DFT results

r²SCAN predicts that a (110) film of MgY2Au (approx. thickness 8 Å, Hg instead of the outermost Au) has a vacuum work function of 3.87 eV.

DFT-LDA gives Tl2SnF2Br2Cl2 (C2/m) a directionally averaged hole effective mass (harmonic mean) of 0.732 m_e.